We ran optB88-vdW//r²SCAN+rVV10 on bis(ethylbenzene)molybdenum adsorbed on a full inhibitor layer of butylphosphonic acid (bound by BuPO3H2 + OH* → PC4H10O3* + H2O; 3.4 per nm²), less one molecule per cell, on amorphous SiO2 with 4.1 OH per nm² (1.45 nm² cell) (remark: not checked against measurements; a better pose may have been missed; one patch of a glass that a learned potential made; the slab has a lower form) and found that its adsorption energy for molecular (undissociated) adsorption, negative if favorable is -1.21 eV.